Computed values

1. Al on Zr's site near the interface of amorphous ZrO2 on amorphous Al2O3, 1.3 Å into the amorphous ZrO2 from interface 1, at a site bonded to 7 O: DFT-HSE06 (remark: one site in one model; involves a charge at which the stack's own anions bond to each other; not converged with the cell's size; this method missed its lab check) (+2/+1) charge transition level above the a-ZrO2 VBM 1.10 eV, trap level (+2/+1) below E_C of a-ZrO2 3.97 eV, (+2/+1) charge transition level above the a-Al2O3 VBM 1.14 eV, trap level (+2/+1) below E_C of a-Al2O3 4.30 eV, (+1/-1) charge transition level above the a-ZrO2 VBM 1.74 eV, trap level (+1/-1) below E_C of a-ZrO2 3.32 eV
2. oxygen-vacancy–nitrogen complex near the interface of an amorphous ZrO2 film on amorphous SiO2, 1.2 Å from interface 1 on the amorphous ZrO2 side: TASK (remark: one site in one model; a metastable level in HSE06; the defect moves or rebonds away from this site; includes a wider rearrangement of the stack; the same calculation in HSE06 missed its lab check) (+2/+1) charge transition level above the a-ZrO2 VBM 2.01 eV, (+1/0) charge transition level above the a-ZrO2 VBM 1.84 eV